Calculated properties

We ran PBEsol on Ge substituting for As (Ge(As)) in zincblende aluminum arsenide (F-43m) (q = +1, spin state 2S = 2) (remark: rough, as its electronic state depends on the k-points; sensitive to a small gap between the defect's levels) and found that its stretching force constant between germanium and each of its 3 nearest aluminum atoms is 4.8 eV/Å² and its Ge–Al stretching force constant for the 4th nearest Al atom is 5.6 eV/Å².